At the r²SCAN + SOC level, Cu2ZrTe3 in C2/m (remark: The undoped crystal's own electrons and holes change the coefficient by 10 μV/K or more up to 10¹⁹ per cm³ at 300 K, up to 10²⁰ at 600 K and up to 10²⁰ at 900 K, and the second set's often at heavier doping and lower temperature too. Those values, of which some even have their sign reversed, hang on the overlap, and on giving electrons and holes the same relaxation time. r2SCAN can close a real gap. HSE06 gives these bands a gap of 0.19 eV) shows a Seebeck coefficient along the most conductive principal axis at 300 K without doping of -12 μV/K, a Seebeck coefficient along the most conductive principal axis at 600 K without doping of -20 μV/K, a Seebeck coefficient along the most conductive principal axis at 900 K without doping of -27 μV/K, a thermopower S at 300 K (undoped, direction of second-highest electrical conductivity) of 20 μV/K, a thermopower S at 600 K (undoped, direction of second-highest electrical conductivity) of 7 μV/K and a thermopower S at 900 K (undoped, direction of second-highest electrical conductivity) of 13 μV/K. At the r²SCAN level, CaSiO3 in #11 shows a highest infrared-active longitudinal optical mode frequency of 1119 1/cm.